First-principles data

Within PET-MAD-S 1.6 (machine-learned potential), the indium gallium aluminum antimonide InGa<sub>2</sub>AlSb<sub>4</sub> (Ima2) is found to have an atomic volume of 30.6 Å³/atom.
Within DFT-PBEsol, the lithium aluminum hydride LiAlH<sub>4</sub> (Cmm2) (ε<sub>biaxial</sub> = +0.75%, strain plane (110)) is found to have a unit-cell edge length a of 5.619 Å, a length of lattice vector b of 5.708 Å and a unit-cell parameter c of 4.036 Å.
A (010)-oriented surface of gallium aluminum phosphide GaAl<sub>2</sub>P<sub>3</sub> (Imm2) (11.7 Å thick film) was studied in DFT-PBE, where its IP equals 5.55 eV.
Na<sub>3</sub>HF<sub>2</sub> (C2/m) was studied in SCAN (remark: doubtful: it includes the strain energy of another functional's geometry), where its ΔE<sub>f</sub> equals -2.08 eV per atom.
A (010)-oriented surface of Sn<sub>2</sub>Sb<sub>2</sub>Te<sub>5</sub> (Cm) (6.2 Å thick film) was studied in HSEsol, where its calculated bandgap equals 0.78 eV.
Within DFT-r2SCAN, a (11-20)-oriented surface of HgMgSeTe (R3m) (6.7 Å thick film) is found to have an E<sub>vac</sub> − E<sub>CBM</sub> of 3.86 eV.
A nanosheet of BiSbTe<sub>3</sub> (R3m) (1L) was studied in CHGNet 0.3.0+D3(BJ) (machine-learned potential), where its cleavage energy E<sub>cl</sub> equals 0.38 J/m2.
Within DFT (LDA), a (010)-oriented slab of calcium antimonide CaSb<sub>2</sub> (approximately 9 Å thick) is found to have a vacuum work function of 3.96 eV.
A nanosheet of Mo4S6SeTe was studied in GFN1-xTB (tight binding), where its average electron effective mass equals 0.58 m0.
the copper sulfide CuS<sub>2</sub> (Pnnm) was studied in DFT-PBE, where its electronic DOS in a window of about ±0.2 eV centered on the Fermi energy equals 0.448 states/eV per atom.
Within DFT-PBEsol, cobalt-site platinum (PtCo) in lanthanum iron cobalt silicide La<sub>2</sub>FeCoSi<sub>2</sub> (P-4m2) (1/4 substitution) is found to have a unit-cell edge length a of 3.998 Å, a unit-cell parameter c of 7.237 Å, an average of the 4 shortest interatomic distances from the doping site of 2.429 Å and a volumetric strain based on volume per atom of 1.129 %.
Within PBE+rVV10L, a (010)-oriented surface of TiSi2-type TiGe<sub>2</sub> (8.7 Å thick film) is found to have an electronic DOS in a window of about ±0.2 eV centered on the Fermi energy of 0.555 states/eV per atom.